Simulation summary

Task: estimate the DFT (PBEsol) result for a (11-20) slab of AsHgSb [No. 156] (thickness t = 21.8 Å).
Answer: surface energy γ 0.4 J/m^2

Q: What does r2SCAN meta-GGA give for a (010) slab of ClCs2HO [No. 11] (thickness t = 9.3 Å)?
A: The surface energy γ is 0.2 J/m^2.